1. otherwise H-covered Si(111), band of the wag of PH2 bonded to Si (one mode per cell) at the reacting site after the step PH3(g) → PH2* + H* (at two neighbouring top atoms (bare Si and bare Si)), 1.2 nm² cell: rev-vdW-DF2 (remark: the product may have lower forms) ν̃_harm 625 cm-1
2. α-cristobalite SiO2(101) surface with 4.9 NH2/nm², band of the bend of NH bonded to two Si (one mode per cell) at the reacting site after the step N-H* + SiMe3(NMe2) → N-SiMe3* + HNMe2, slab model with a cell area of 1.6 nm²: PBEsol (remark: such values missed their lab check in r2SCAN+rVV10; one of several forms of this termination; the product may have lower forms) ν̃_harm 1214 cm-1
3. monoclinic HfO2 in P21/c, yttrium dopant on a hafnium site complexed with a carbon dopant on an oxygen site, charge +3, at a 3-fold site of O, C1 symmetry, local vibrational mode: the highest of 2, mainly a stretch of O-C: HSE06 at r2SCAN's lattice (remark: its lab check passed, but had no case like this) ν_harm 1449 cm-1
4. β-Si3N4, oxygen dopant on a nitrogen site complexed with a carbon dopant on a silicon site, charge -2, C1 symmetry, local vibrational mode: the highest of 2 found about its light atoms, an asymmetric Si-O-Si stretch: HSE06 at r2SCAN's lattice (remark: may lie within the host's longitudinal optical band) ν_harm 1173 cm-1